Simulation summary

Task: estimate the DFT-PBEsol result for HfZrCo2As2 (hafnium zirconium cobalt arsenide) (P-4m2) (remark: without LO-TO splitting).
Answer: highest zone-center phonon 275 cm-1